According to r2SCAN, Pr3Os (space group Pnma) has a reflectance (450 nm) of 59 %, a reflectance (550 nm) of 57 %, a reflectance (633 nm) of 56 % and a reflectance (650 nm) of 56 %. At the r2SCAN level, La2Cu4Zn3In (space group P-4m2) shows a mean Bader charge (La) of 1.52 e, a mean Bader charge (Cu) of -0.55 e, a mean Bader charge (Zn) of -0.22 e and a mean Bader charge (In) of -0.17 e.